DFT results

- (010) AlGaInP3 surface [Cm, no. 8], 3.9 Å film: PET-OMat-S (machine-learned potential) surface energy 0.58 J/m2
- (11-20) CuPt-ordered GaP0.5As0.5 surface, 8.0 Å film: PET-OMat-S+D3(BJ) (machine-learned potential) surface energy 0.88 J/m2
- (11-20) Si2CGe surface [R3m, no. 160], 8.5 Å film: PBE+D3(BJ) (remark: doubtful: it includes the strain energy of another functional's geometry) surface energy 0.63 J/m2
- (010) Al4P2AsSb surface [Cm, no. 8], 6.1 Å film: r2SCAN+rVV10 (remark: doubtful: it includes the strain energy of another functional's geometry) surface energy 0.97 J/m2
- Li4AgCl5 [I4/mmm], (100) surface, 7.5 Å film: GGA-PBE surface energy 0.18 J/m2
- (11-20) rhombohedral NiS surface, 4.7 Å film: LDA surface energy 1.12 J/m2
- (001) orthorhombic CeBaO3 surface [Pnma, no. 62], 9.3 Å film: GGA-PBEsol surface energy 0.85 J/m2
- HfGeO4 [Cmmm], (100) surface, 6.5 Å film: GGA-PBE (remark: doubtful: it includes the strain energy of another functional's geometry) surface energy 0.63 J/m2
- hexagonal WSi2 [P6222], (0001) surface, 8.9 Å film: GGA-PBE surface energy 1.93 J/m2
- (100) Al2GaInN4 surface [I-4, no. 82], 9.0 Å film: r²SCAN surface energy 2.85 J/m2
- (111) L12 Al3Sc surface, 7.1 Å film: PET-OMat-S (machine-learned potential) surface energy 1.15 J/m2
- (100) In3PAsSb surface [Imm2, no. 44], 10.9 Å film: PET-OMAD-S (machine-learned potential) surface energy 0.50 J/m2